Task: estimate the DFT-r2SCAN result for BaHfGe2O7 (space group C2).
Answer: splitting of the top two valence bands 0.08 eV

Q: What does r2SCAN+rVV10 give for La6C2N (space group C2/m)?
A: The electron occupation of the 5d subshell per lanthanum atom is 2.0, the occupied La 5d band centre relative to E_F is -1.74 eV, the electron occupation of the 4f subshell per lanthanum atom is 0.2, the occupied La 4f band centre relative to E_F is -1.83 eV, the electron occupation of the 2p subshell per carbon atom is 2.9 and the occupied C 2p band centre relative to E_F is -1.97 eV.

Task: estimate the r2SCAN shifted to the HSE06 gap result for Ba3NF3 (space group P21/m).
Answer: 589 nm refractive index for polarization 33° off the c-axis 2.00, principal refractive index at 589 nm (45° from a) 2.02 and refractive index along the b axis at 589 nm 2.05

Q: What does DFT-r2SCAN give for ZrCo5P2 (space group Immm)?
A: The total magnetic moment per atom is 0.00 Bohr magnetons per atom.

Q: What does r2SCAN+rVV10 give for Sr4P2O (space group P2_1/m)?
A: The enthalpy of formation is -1.68 eV/atom.

Task: estimate the r2SCAN+rVV10 result for Cu3ScTe4 (space group P-43m).
Answer: electron occupation of the 5p subshell per tellurium atom 4.5 and occupied Te 5p band centre relative to E_F -2.47 eV

Q: What does r2SCAN+U give for MgV3(SO4)6 (space group P1)?
A: The band gap pressure coefficient is -3.2 meV/GPa, the computed slope of E_g versus the natural logarithm of volume is 0.16 eV, the computed derivative of the smallest direct gap with respect to ln V is -0.15 eV, the logarithmic derivative of the magnetic moment with respect to volume is 0.14 and the incompressibility K is 48.8 GPa.

Task: estimate the DFT-r2SCAN result for BaPd4Pt (space group Cmmm).
Answer: enthalpy of formation -0.42 eV/atom